r2SCAN+rVV10 run on Mg2CdSb2 (P-3m1) finished: net magnetic moment = 0.00 μB/atom
DFT-PBE run on Gd5Mo2O12 (C2/m) finished: net magnetic moment = 0.00 μB/atom
r2SCAN+U run on F6NaNb (C2/m) finished: net magnetic moment = 0.00 μB/atom
DFT-PBE run on HO2Y (P-421m) finished: net magnetic moment = 0.00 μB/atom
r2SCAN+rVV10 run on AgRhP2Se6 (P2/c) finished: net magnetic moment = 0.00 μB/atom
DFT-r2SCAN run on Gd2Ir5Si2Sn (P4/mbm) finished: net magnetic moment = 1.42 μB/atom
r2SCAN+rVV10 run on CsKNb2Se6 (Cm) finished: net magnetic moment = 0.00 μB/atom
r2SCAN+rVV10 run on F7PPb (P-1) finished: net magnetic moment = 0.00 μB/atom
DFT-r2SCAN run on Sm2Mg5Ni2Cd (P4/m) (remark: 4f moments left out) finished: net magnetic moment = 0.00 μB/atom
r2SCAN+rVV10 run on Rh2SnTe2 (P63/mmc) finished: net magnetic moment = 0.00 μB/atom
r2SCAN+U run on Mn2Na3O12Sb3 (P1) finished: net magnetic moment = 0.00 μB/atom
DFT-r2SCAN run on CoS2 (Pnnm) finished: net magnetic moment = 0.33 μB/atom; vs observed: CoS2 (Pa-3): saturation moment per atom = 0.28 μB (bulk, printed per Co atom)
DFT-r2SCAN run on FeO3Rb3 (C2/m) finished: net magnetic moment = 0.00 μB/atom
DFT-PBE run on BO4Ta (I41/a) finished: net magnetic moment = 0.00 μB/atom
DFT-r2SCAN run on Rb3CuF5 (P4/mbm) (remark: the magnetic order is undecided) finished: net magnetic moment = 0.11 μB/atom
r2SCAN+D4 run on C2N2S2 (Fdd2) finished: net magnetic moment = 0.00 μB/atom
DFT-r2SCAN run on CuP3Si4 (Pc) finished: net magnetic moment = 0.00 μB/atom
DFT-HSE06 run on cubic perovskite BaF3Li finished: net magnetic moment = 0.00 μB/atom
r2SCAN+D4 run on C6Cl6O2 (C2/m) finished: net magnetic moment = 0.00 μB/atom
DFT-PBE run on Co3FeZr2 (P63/mmc) finished: net magnetic moment = 0.00 μB/atom
r2SCAN+rVV10 run on ilmenite-type MnNiO3 finished: net magnetic moment = 0.20 μB/atom; vs observed: saturation moment per atom = 0.152 μB (0 K)
DFT-r2SCAN run on BaClN3 (P21/m) finished: net magnetic moment = 0.00 μB/atom
r2SCAN+rVV10 run on RbNaMn2P2 (P4mm) finished: net magnetic moment = 0.00 μB/atom
DFT-PBE run on Ag2BaSiTe4 (I-42m) finished: net magnetic moment = 0.00 μB/atom